Simulation summary

r2SCAN+rVV10 gives the etch step (*O)2SiF2 + HF(g) + H2O(g) → (*O)SiF3 + *OH + H2O(g) (HF breaking the Si-O back bond, with H2O as the proton's relay) on amorphous SiO2 with a surface OH concentration of 4.1 × 10¹⁴ cm⁻² (at a site where one Si atom starts bonded to F at 1.58, F at 1.58, O at 1.59, O at 1.61 Å, 1.45 nm² cell) (remark: one patch of a glass that a learned potential made; one site of one small amorphous model; the reference surface relaxed to a lower form; the surface is metastable, as it has a lower form) a zero-point energy contribution to the activation energy from the adsorbed state of 0.00 eV, a ZPVE correction to the saddle-point energy relative to isolated reactants of 0.16 eV, a ZPE correction to the coadsorption energy of the two reactant molecules before reaction of 0.17 eV and a change in zero-point energy from the separated reactants to the separated products of 0.08 eV.